DFT results

When triclinic Mn1 N8 Na4 Np3 (space group P-1, no. 2) is calculated with DFT-r2SCAN, the hole effective mass along a direction 2° from [101] is 0.42 m_0, the hole effective mass along a direction 15° from [11−1] is 7.7 m_0 and the hole effective mass along a direction 17° from [011] is 17 m_0.

We ran DFT-r2SCAN on hexagonal In3 Ir2 Mg3 Pd1 (space group P-62m, no. 189) and found that its mean atoms-in-molecules (AIM) charge on Mg is 1.60 e, its mean atoms-in-molecules (AIM) charge on Ir is -1.98 e, its mean atoms-in-molecules (AIM) charge on Pd is -1.13 e and its mean atoms-in-molecules (AIM) charge on In is 0.10 e.

We ran r²SCAN+rVV10 on hexagonal As2 Cu1 K4 Rb1 (space group P63/mmc, no. 194) and found that its formation energy from the elements is -0.46 eV/atom.

We ran r²SCAN+rVV10 on orthorhombic Co1 Gd5 Sb2 (space group Pnma, no. 62) and found that its per-atom electron population of the occupied Sb(5s) states is 1.5, its occupied Sb 5s band centre relative to EF is -9.82 eV, its per-atom electron population of the occupied Sb(5p) states is 3.8 and its occupied Sb 5p band centre relative to EF is -3.02 eV.

When orthorhombic Al1 Ir1 Ni1 Y2 (space group Imm2, no. 44) is calculated with DFT-r2SCAN, the calculated fundamental gap including spin–orbit effects is 0.00 eV.

When rhombohedral F12 Mg3 Pa1 Rb2 (space group R-3m, no. 166) is calculated with DFT-r2SCAN, the volume is 14.6 A^3/atom.

We ran r²SCAN shifted to the HSE06 gap on monoclinic Ac1 As2 O8 Rh1 (space group C2/m, no. 12) and found that its energy at which direct absorption first reaches 1 per micrometre is 4.32 eV, its calculated onset energy in excess of the band gap Eg is 0.96 eV, its energy at which direct absorption first reaches 10 per micrometre is 4.96 eV, its coefficient of direct absorption for 589 nm light is 0.00 per μm and its ideal solar cell efficiency η (thickness L = 0.5 μm, direct absorption) is 0.2 %.

When In4Bi5 (space group C2/m) is calculated with r²SCAN+rVV10, the free-carrier plasma frequency is 6.66 eV, the square root of the mean-square Fermi velocity is 9.59 ×10⁵ m/s, the ρλ is 11.6 ×10⁻¹⁶ Ω m², the lowest plasma frequency ωp is 5.88 eV, the ħω_p (max) is 7.51 eV and the ρ × λ (best axis) is 9.84 ×10⁻¹⁶ Ω m².